DFT results

| crystal | case | theory | remark | result |
|---|---|---|---|---|
| ZnSnO₃ in non-crystalline form | reaction Sn-O + H2 → Sn-H + H-O of one molecule with one Sn-O bond, at one 1.96 Å bond picked for a low product, with the attacked Sn bonded to 5 O, and the leaving O to 1 Sn and 2 Zn at angles of 110° and 112° to the bond, in the product | r2SCAN+rVV10 | a learned potential made the glass; other bonds change too; reducing the cations instead may be far more favourable; the attacked bond doesn't fully break | atoms-in-molecules (AIM) charge on the Sn undergoing attack 2.40 e; net atomic charge of the leaving O from Bader analysis -1.28 e; Bader charge q of the attacking H from the incoming molecule -0.39 e; Bader effective charge of the H atom that undergoes transfer 0.62 e |
| amorphous SnO2 | reaction Sn-O + H2O → Sn-OH + H-O of one molecule with one Sn-O bond, at one 2.05 Å bond picked for a low transition state, with the attacked Sn bonded to 5 O, and the leaving O to 3 Sn at angles of 106° and 126° to the bond, at the transition state | r2SCAN+rVV10 | a learned potential made the glass; other bonds change too; the attacked bond doesn't fully break | atoms-in-molecules (AIM) charge on the Sn undergoing attack 2.51 e; net atomic charge of the leaving O from Bader analysis -1.28 e; Bader charge on the O atom of the molecule -1.30 e; Bader effective charge of the H atom that undergoes transfer 0.65 e |